Simulation summary

magnesium lead tin selenide (MgPbSnSe3) (space group P3m1), (11-20) facet, 6.2 Å thick film
functional: DFT (LDA)
ionization energy: 4.83 eV

B3N2P (space group I-4m2), (100) facet, 5.5 Å thick film
functional: DFT-r2SCAN
ionization energy: 4.55 eV

Ca3N2 (space group P-3m1), (11-20) surface, 11.5 Å film
functional: PBEsol+D3(BJ)
ionization energy: 2.93 eV

scandium bismuth telluride (ScBiTe3), two-dimensional crystal
functional: DFT-HSE06
remark: doubtful
ionization energy: 6.41 eV